When an O atom (bonded to 2 Ga at 1.82 to 1.90 Å and 1 Zn at 1.97 Å; 7.0 Å into the amorphous InGaZnO4 from the interface) in a stack of model 2 of an amorphous SiO2 film on amorphous InGaZnO4 is calculated with r2SCAN ΔSCF on HSE06 geometries (remark: atoms' shifts narrowly missed their lab check; one small model of the interface), the ΔBE(O 1s) vs. the amorphous InGaZnO4 interior mean is -0.26 eV.
We ran ωB97X-D3(BJ) on gas-phase ligand exchange between MoBr4 and BH3 to form MoHBr3 and BH2Br and found that its Mo–H internuclear separation for the new bond in the first-listed product is 1.65 Å, its Mayer bond index for the Mo-H bond formed in the first product is 0.97, its Hirshfeld partial charge on the Mo atom of the first product is 0.47 e, its length of the newly formed B–Br bond in the second product is 1.89 Å, its Mayer bond index for the B-Br bond formed in the second product is 1.34 and its Hirshfeld charge on B in the second product is 0.15 e.
We ran LAK ΔSCF on r2SCAN geometries on amorphous In-Ga-Zn-O (In:Ga:Zn = 1:3:2) (undefected host, quenched structure no. 3) (remark: such values missed their lab check; a learned potential made the glass) and found that its change in mean BE(O 1s) − mean BE(In 3d) vs. crystalline In2O3 is 0.04 eV, its shift in the mean binding-energy separation (O 1s minus Ga 2p) with respect to crystalline β-Ga2O3 is -0.27 eV and its change in mean BE(O 1s) − mean BE(Zn 2p) vs. crystalline ZnO is -0.32 eV.
We ran a collision-limit estimate on PBE0-D3(BJ) on the gas-phase reaction Fe(MeCp)2 → Fe(MeCp) + MeCp (remark: not checked against measurements; a ground state's spin is unsure) and found that its upper-bound log10 k(p→∞) at 200 °C, with k in s⁻¹ is -19.3, its upper-bound log10 k(p→∞) at 300 °C, with k in s⁻¹ is -12.0 and its upper-bound log10 k(p→∞) at 400 °C, with k in s⁻¹ is -6.9.
We ran transition-state theory on rev-vdW-DF2//r2SCAN+rVV10 on the reaction [C7H5O]* + Hf(NMe2)4 → NMe2* + [C7H5O]Hf(NMe2)3* (Hf(NMe2)4 = tetrakis(dimethylamido)hafnium) at a full inhibitor layer of benzaldehyde (bound by benzaldehyde → C7H5O* + ½ H2; 2.5 per nm²), less one molecule per cell, on Ru (0001), bare (lateral cell area 1.57 nm², under 10 Pa of gas) (remark: not checked against measurements; from a constrained structure, not a true saddle; the true top may be higher; with estimated vibrations) and found that its activation energy for reaction out of the adsorbed state from the Arrhenius equation at 250 °C is 0.10 eV, its common logarithm of the forward reaction rate coefficient (per second, from the adsorbed state) at 250 °C is 12.1, its log k_b (base 10, backward reaction, s⁻¹) at 250 °C is 3.7 and its log10(forward TOF / s⁻¹) at 250 °C, without the back reaction is 0.1.
We ran r2SCAN with HSE06 band edges on Li incorporated on the Ge sublattice (Li_{Ge}) in zinc blende GeSi (growth conditions chosen to minimise the dopant's formation energy, chemical potentials of -0.6 eV (Li) and 0 eV (Ge) referenced to the elements) (remark: not checked against measurements) and found that its formation energy at the VBM for charge state 0 is 4.00 eV, its formation energy at the VBM for charge state -2 is 4.96 eV and its formation energy at the VBM for charge state -3 is 6.11 eV.
We ran DFT (r2SCAN) on Al migration by the interstitial mechanism in alpha-quartz SiO2 (P3221) (path: the lowest for long-range travel along one line, charge +3) (remark: not checked against measurements) and found that its E_mig is 0.19 eV.
When the aqueous cleavage of the Si-O bond of Si(OH)2-O in the ring Si(OH)2O(Si(OH)2O)2 (a cluster model of strained SiO2) by acid hydrolysis with H3O⁺ (3 extra explicit H2O, [etchant] = 1 M, associative pathway) is calculated with ωB97M-V/C-PCM//B3LYP-D4 (remark: this method missed its lab check; probably too high, as the hydronium must stay beside the bond), the ΔG of the product complex vs. separated reactants (25 °C) is 41.1 kJ mol⁻¹.
When the Σ3 [1-10] (77-2)/(1 1 10) asymmetrical tilt grain boundary in bcc tantalum is calculated with DFT (r2SCAN) (remark: this method missed its lab check), the γ_GB is 1.065 J/m² and the excess volume per area, ΔV/A is 0.12 Å.
When the gas-phase electron-impact dissociative ionization e + CI2 → CI⁺ + I + 2e is calculated with CCSD(T)//ωB97X-D3(BJ), the thermochemical threshold at 0 K is 10.42 eV.
We ran RPBE at r2SCAN's lattice on C at an interstitial site (C_{i}) in diamond cubic elemental silicon (charge +1, C2v symmetry, local vibrational mode: the highest of 2, mainly a stretch of Si-C) and found that its harmonic frequency calculated in the 64-atom host supercell is 845 cm⁻¹.
When an O atom (bonded to 4 Zn; 3.59 Å from the defect) at an O vacancy holding one H (charge +1; as H on metal; the missing O was bonded to 1 In and 3 Zn; nearest metals Zn at 1.9 Å, Zn at 2.0 Å, In at 2.4 Å, Zn at 2.8 Å and Zn at 3.1 Å) in amorphous In-Zn oxide (In:Zn = 1:5) is calculated with LAK on r2SCAN geometries (remark: such values missed their lab check; a learned potential made the glass), the ¹⁷O quadrupole coupling constant (C_Q) is 2.82 MHz.